DFT results

| crystal | symmetry | theory | result |
|---|---|---|---|
| NaInSn2Br8 | P2/m | hybrid DFT (HSE06) | calculated least direct gap 2.28 eV; calculated band gap with spin-orbit coupling 2.13 eV; calculated least direct gap with spin-orbit coupling 2.26 eV |
| In$_{2}$KI$_{3}$ | #139 | hybrid DFT (HSE06) | calculated least direct gap 2.10 eV; calculated band gap with spin-orbit coupling 2.01 eV; calculated least direct gap with spin-orbit coupling 2.03 eV |
| GaSr$_{2}$SiP | #11 | r²SCAN+rVV10 | calculated least direct gap 0.65 eV |
| PuInSc$_{2}$O$_{8}$ | #65 | hybrid DFT (HSE06) | calculated least direct gap 2.66 eV |
| WO$_{2}$IBr | #9 | r²SCAN+rVV10 | calculated least direct gap 0.62 eV; calculated band gap with spin-orbit coupling 0.45 eV |
| C12H12N6O4 | P-1 | r²SCAN+rVV10 | calculated least direct gap 3.21 eV |
| BiTe2Br4 | P-1 | hybrid DFT (HSE06) | calculated least direct gap 1.42 eV; calculated band gap with spin-orbit coupling 1.42 eV; calculated least direct gap with spin-orbit coupling 1.44 eV |
| NaPb2BiCl8 | P2/m | r²SCAN+rVV10 | calculated least direct gap 3.54 eV; calculated band gap with spin-orbit coupling 2.35 eV |
| La$_{2}$I$_{5}$Cl | #6 | hybrid DFT (HSE06) | calculated least direct gap 3.28 eV; calculated band gap with spin-orbit coupling 2.98 eV; calculated least direct gap with spin-orbit coupling 2.98 eV |
| TlSrInCl6 | P-31c | hybrid DFT (HSE06) | calculated least direct gap 4.31 eV; calculated band gap with spin-orbit coupling 4.18 eV; calculated least direct gap with spin-orbit coupling 4.25 eV |
| MgSiSe$_{3}$ | #14 | hybrid DFT (HSE06) | calculated least direct gap 2.93 eV; calculated band gap with spin-orbit coupling 2.77 eV |
| NaSb$_{5}$O$_{8}$ | #2 | DFT (r2SCAN) | calculated least direct gap 3.12 eV; calculated band gap with spin-orbit coupling 3.04 eV |